Within DFT-r2SCAN, Zn2SrAs2 (P-3m1, No. 164) (at 300 kelvin) is found to have a frequency at 50% cumulative lattice thermal conductivity for 100 nm grains of 62 cm-1 and a frequency at 90% cumulative lattice thermal conductivity for 100 nm grains of 135 cm-1.